Calculated properties

β-F6Na2Th(10-10) (slab thickness = 10.4 Å) was studied in r²SCAN, where its computed band gap equals 7.24 eV.